Simulation summary

Task: estimate the RPBE//r2SCAN+rVV10 result for the etch reaction NiF2(s) + H2(g) → NiHF(g) + HF(g) of crystalline NiF2 (space group P42/mnm) (remark: only r2SCAN+rVV10 has a lab check's verdict; a structure isn't fully relaxed).
Answer: total reaction energy per atom removed 2.52 eV

Q: What does ωB97M-V//r2SCAN+rVV10 give for the reaction In* + 3 F* + 2 Htfac(g) → In vacancy + InF(tfac)2(g) + 2 HF(g) (tfac = trifluoroacetylacetonate) at a top In atom (originally bonded to 6 F) on (01-12) surface of InF3 (surface area of 1.17 nm² per cell) (remark: r2SCAN+rVV10 missed its lab check on which materials etch)?
A: The total reaction energy per atom removed is 3.49 eV.

Task: estimate the ωB97M-V//r2SCAN+rVV10 result for the reaction Al* + 3 F* + 2 Hacnac(g) → Al vacancy + AlF(acnac)2(g) + 2 HF(g) (acnac = 4-iminopent-2-en-2-olate) at a top Al atom (originally bonded to 5 F) on α-AlF3(01-12) (CN = 5 site) (surface area of 1.92 nm² per cell) (remark: r2SCAN+rVV10 missed its lab check on which materials etch).
Answer: total reaction energy per atom removed 4.57 eV

Q: What does r2SCAN+rVV10 give for the reaction La* + 3 F* + 3 Hdmae(g) → La vacancy + La(dmae)3(g) + 3 HF(g) (dmae = 2-dimethylaminoethoxide) at a top La atom (originally bonded to 9 F) on (0001) surface of LaF3 (surface area of 1.33 nm² per cell) (remark: this method missed its lab check on which materials etch)?
A: The total reaction energy per atom removed is 6.87 eV.

Task: estimate the rev-vdW-DF2//r2SCAN+rVV10 result for the reaction Ga* + 3 F* + CO(g) → Ga vacancy + GaF3(CO)(g) at a top Ga atom (originally bonded to 5 F) on 5-fold site on the GaF3(01-12) surface (surface area of 2.01 nm² per cell) (remark: not checked against measurements).
Answer: total reaction energy per atom removed 3.24 eV

Q: What does r2SCAN+rVV10 give for the reaction Zr* + 4 F* + 3 Hdmae(g) → Zr vacancy + ZrF(dmae)3(g) + 3 HF(g) (dmae = 2-dimethylaminoethoxide) at a top Zr atom (originally bonded to 6 F) on (100) surface of β-ZrF4 (surface area of 1.54 nm² per cell) (remark: this method missed its lab check on which materials etch)?
A: The total reaction energy per atom removed is 3.49 eV.

Task: estimate the ωB97M-V//r2SCAN+rVV10 result for the reaction Sr* + 2 F* + 2 SiBr4(g) → Sr vacancy + SrBr2(g) + 2 SiFBr3(g) at a top Sr atom (originally bonded to 7 F) on (111) surface of SrF2 (surface area of 1.29 nm² per cell) (remark: r2SCAN+rVV10 missed its lab check on which materials etch).
Answer: total reaction energy per atom removed 4.92 eV

Task: estimate the ωB97M-V//r2SCAN+rVV10 result for the reaction Hf* + 4 Cl* + 4 Htfac(g) → Hf vacancy + Hf(tfac)4(g) + 4 HCl(g) (tfac = trifluoroacetylacetonate) at a top Hf atom (originally bonded to 4 O and 3 Cl) on chlorinated monoclinic HfO2(-111), with 9.2 Cl per nm² (1.31 nm² cell) (remark: r2SCAN+rVV10 missed its lab check on which materials etch; includes the strain of a crowded layer; may include a rearrangement of the surface).
Answer: total reaction energy per atom removed 0.26 eV

Task: estimate the RPBE//r2SCAN+rVV10 result for the reaction Zn* + 2 F* + THF(g) → Zn vacancy + ZnF2(THF)(g) at a top Zn atom (originally bonded to 5 F) on (110) surface of ZnF2 (surface area of 1.65 nm² per cell) (remark: not checked against measurements).
Answer: total reaction energy per atom removed 1.39 eV

Q: What does RPBE//r2SCAN+rVV10 give for the reaction In* + 3 F* + 3 HI(g) → In vacancy + InI3(g) + 3 HF(g) at a top In atom (originally bonded to 3 O and 3 F) on fluorinated bixbyite In2O3(111), with 3.4 F per nm² (1.78 nm² cell) (remark: r2SCAN+rVV10 missed its lab check on which materials etch)?
A: The total reaction energy per atom removed is 1.20 eV.

Task: estimate the HSE06-D3(BJ)//r2SCAN+rVV10 result for the reaction Mn* + 2 Cl* + CNCH3(g) → Mn vacancy + MnCl2(CNCH3)(g) at a top Mn atom (originally bonded to 5 Cl) on (10-14) surface of MnCl2 (surface area of 1.58 nm² per cell) (remark: not checked against measurements).
Answer: total reaction energy per atom removed 2.06 eV

Task: estimate the HSE06-D3(BJ)//r2SCAN+rVV10 result for the etch reaction FeCl2(s) + CH4(g) → FeCl(CH3)(g) + HCl(g) of bulk FeCl2 (space group C2/m) (remark: only r2SCAN+rVV10 has a lab check's verdict).
Answer: total reaction energy per atom removed 4.19 eV

Q: What does r2SCAN+rVV10 give for the reaction Co* + 2 Cl* + 2 CH3CN(g) → CoCl2(CH3CN)2(g) at the added Co atom (originally bonded to 4 Cl) on (10-14) surface of CoCl2 with one extra CoCl2 unit (surface area of 1.49 nm² per cell) (remark: not checked against measurements)?
A: The total reaction energy per atom removed is -0.56 eV.

Q: What does rev-vdW-DF2//r2SCAN+rVV10 give for the etch reaction CuO(s) + 2 H(Me2amd)(g) → Cu(Me2amd)2(g) + H2O(g) (Me2amd = N,N'-dimethylacetamidinate) of crystalline CuO (space group P21/c) (remark: only r2SCAN+rVV10 has a lab check's verdict; r2SCAN+rVV10 distorts this crystal's cell)?
A: The total reaction energy per atom removed is 1.07 eV.

Q: What does HSE06-D3(BJ)//r2SCAN+rVV10 give for the reaction Cu* + Br* + Hhfac(g) → Cu vacancy + Cu(hfac)(g) + HBr(g) at a top Cu atom (originally bonded to 3 Br) on (110) surface of CuBr (surface area of 1.78 nm² per cell) (remark: r2SCAN+rVV10 missed its lab check on which materials etch; the whole slab distorted, so it may not be the real surface)?
A: The total reaction energy per atom removed is 3.48 eV.

Q: What does HSE06-D3(BJ)//r2SCAN+rVV10 give for the etch reaction PdCl2(s) + 2 THF(g) → PdCl2(THF)2(g) of crystalline PdCl2 (space group Pnnm) (remark: only r2SCAN+rVV10 has a lab check's verdict)?
A: The total reaction energy per atom removed is 0.65 eV.

Q: What does r2SCAN+rVV10 give for the reaction Zr* + 4 F* + 4 CH3COOH(g) → Zr vacancy + Zr(CH3COO)4(g) + 4 HF(g) at a top Zr atom (originally bonded to 6 F; already out on the surface, 6.4 Å from its lattice site) on fluorinated monoclinic ZrO2(-111), with 18.0 F per nm² (in a rebuilt form of the surface, 1.33 nm² cell) (remark: this method missed its lab check on which materials etch; the surface has many rebuilt forms, and lower ones may exist; the surface is metastable, as it has a lower form)?
A: The total reaction energy per atom removed is 2.90 eV.

Q: What does ωB97M-V//r2SCAN+rVV10 give for the etch reaction ZrF4(s) + DME(g) → ZrF4(DME)(g) (DME = 1,2-dimethoxyethane) of crystalline ZrF4 (space group C2/c) (remark: only r2SCAN+rVV10 has a lab check's verdict)?
A: The total reaction energy per atom removed is 1.18 eV.

Task: estimate the RPBE//r2SCAN+rVV10 result for the reaction Y* + 3 F* + 3 SiBr4(g) → Y vacancy + YBr3(g) + 3 SiFBr3(g) at a top Y atom (originally bonded to 8 F) on (010) surface of YF3 (surface area of 1.66 nm² per cell) (remark: r2SCAN+rVV10 missed its lab check on which materials etch).
Answer: total reaction energy per atom removed 2.31 eV

Q: What does HSE06-D3(BJ)//r2SCAN+rVV10 give for the etch reaction CuCl(s) + 2 N2H4(g) → CuCl(N2H4)2(g) of bulk CuCl (space group F-43m) (remark: only r2SCAN+rVV10 has a lab check's verdict)?
A: The total reaction energy per atom removed is 0.23 eV.

Task: estimate the RPBE//r2SCAN+rVV10 result for the etch reaction Ni(s) + 2 HCl(g) + 2 PMe3(g) → NiCl2(PMe3)2(g) + H2(g) of Ni bulk crystal (space group Fm-3m) (remark: only r2SCAN+rVV10 has a lab check's verdict; another spin state is close in energy).
Answer: total reaction energy per atom removed -1.49 eV

Q: What does RPBE//r2SCAN+rVV10 give for the reaction Hf* + 4 F* + Ga(NMe2)3(g) → Hf vacancy + HfF3(NMe2)(g) + GaF(NMe2)2(g) at a top Hf atom (originally bonded to 6 F) on (-111) surface of HfF4 (surface area of 1.78 nm² per cell) (remark: r2SCAN+rVV10 missed its lab check on which materials etch)?
A: The total reaction energy per atom removed is 1.42 eV.

Task: estimate the r2SCAN+rVV10 result for the reaction Fe* + 2 Hhfac(g) → Fe(hfac)2(g) + H2(g) at the added Fe atom (originally bonded to 4 Fe) on Fe(110) carrying one adatom (surface area of 1.44 nm² per cell) (remark: not checked against measurements).
Answer: total reaction energy per atom removed -0.95 eV

Q: What does rev-vdW-DF2//r2SCAN+rVV10 give for the etch reaction SnF4(s) + Htfac(g) → SnF3(tfac)(g) + HF(g) (tfac = trifluoroacetylacetonate) of crystalline SnF4 (space group I4/mmm) (remark: only r2SCAN+rVV10 has a lab check's verdict)?
A: The total reaction energy per atom removed is 1.28 eV.